DFT results

crystal & space group & case & functional & remark & result \\
\hline
amorphous ternary oxide containing indium and gallium in a mole ratio of 1 to 1 & - & O atom (neighbours In at 2.14 Å (which has 5 O), In at 2.19 Å (6 O), In at 2.23 Å (6 O), In at 2.26 Å (6 O); 2.36 Å from the defect) at an O vacancy (charge +2; the missing O was bonded to 2 In and 1 Ga; nearest metals In at 2.1 Å, Ga at 2.5 Å, In at 2.6 Å, In at 3.2 Å and In at 3.3 Å), 1 eV smearing, energy calibration from the experimental ZnO peak position & LAK with a full core hole on r2SCAN geometries & such values missed their lab check; a learned potential made the glass; includes a lasting rearrangement of the glass & onset of the O K-edge absorption (where the cross-section reaches 0.25 Mb) 531.40 eV; centroid of the O K-edge absorption (over 528 to 548 eV) 538.17 eV; peak energy of the O K-edge absorption (1st of 4 peaks) 533.6 eV; peak energy of the O K-edge absorption (2nd of 4 peaks) 537.7 eV; peak energy of the O K-edge absorption (3rd of 4 peaks) 539.6 eV; peak energy of the O K-edge absorption (4th of 4 peaks) 541.8 eV \\
low-density non-crystalline InGaZnO$_{4}$ (mass density 4.75 g/cm³) & - & In atom (bonded to 5 O; 3.53 Å from the defect) at interstitial H (charge +1; as a hydroxyl; nearest metals In at 2.5 Å, In at 2.6 Å, In at 2.7 Å, Zn at 2.9 Å and Ga at 3.2 Å) & r²SCAN & such values missed their lab check, which had only other elements; a learned potential made the glass & quadrupole coupling C_Q of ¹¹⁵In -284 MHz; field-gradient asymmetry η 0.24 \\
O at the Σ7 [$\bar{1}$11] symmetric tilt boundary with a (321) boundary plane in bcc Mo & - & optimal segregation site, A = 0.93 nm² per solute atom & r²SCAN & - & shortest O-Mo distance from the solute 2.05 Å; Bader charge of the O solute -1.23 e; Voronoi volume of the O solute 12.1 Å³ \\
a-In–Ga–Zn–O with cation ratio In:Ga:Zn = 1:4:1 & - & Ga atom (bonded to 4 O; 2.83 Å from the defect) at an O vacancy (charge 0; the missing O was bonded to 3 Ga; nearest metals Ga at 1.4 Å, Ga at 1.6 Å, Ga at 2.1 Å, Ga at 2.8 Å and Ga at 3.4 Å) & r²SCAN & not checked against measurements; a learned potential made the glass; with the core hole its sign may differ & initial-state Ga 1s binding-energy shift (relative to its element's mean in the defect-free film) -0.30 eV; initial-state Ga 1s binding-energy shift (relative to the same atom without the defect) 0.05 eV \\
SeI⁻ formation by electron attachment to gas-phase SeHI with loss of a neutral hydrogen atom & - & - & r2SCAN-D4//ωB97X-D3(BJ) & not checked against measurements & thermochemical threshold energy at 0 K 0.50 eV \\
aqueous Si–Si hydrolysis of the silicon model cluster Si(SiH$_{3}$)$_{2}$(OH)–SiH$_{3}$ & - & neat H₂O, associative path, 3 added explicit H₂O & ωB97M-V/C-PCM//B3LYP-D4 & this method missed its lab check & Gibbs energy of the reactant complex relative to the separated reactants (25 °C) 14.8 kJ/mol; Gibbs energy of the first transition state relative to the separated reactants (Si-O forms and 2 H transfers, 25 °C) 102.3 kJ/mol; Gibbs energy of the intermediate relative to the separated reactants (adduct, 25 °C) 104.2 kJ/mol; Gibbs energy of the second transition state relative to the separated reactants (Si-Si breaks and 2 H transfers, 25 °C) 115.5 kJ/mol; Gibbs energy of the product complex relative to the separated reactants (25 °C) -73.1 kJ/mol \\
4H-SiC & P6$_{3}$mc & Si-site Ga (GaSi), 4H polytype, charge 0, spin 1/2, on the hexagonal site of Si, about C1 symmetry, nucleus: Si with 4 C at 1.87 to 1.91 Å, 1.87 Å from the atom with the most spin & HSE06 & rough, as it's sensitive to the k-mesh; the isotropic part lacks core polarization & isotropic ²⁹Si hyperfine coupling a 22.5 MHz; axial ²⁹Si hyperfine coupling b (A∥ = a + 2b) -2.46 MHz \\
interstitial O$_{2}$ molecule in 3:1:2 amorphous In-Ga-Zn oxide (ratio In:Ga:Zn) & - & adjacent to a void, where the charge 0 state is a triplet O$_{2}$ molecule with no metal bound to either O & r²SCAN & a learned potential made the glass; not checked against measurements, and a related check on crystals missed; one site in one model & transition level below conduction band (0/-1) -0.08 eV \\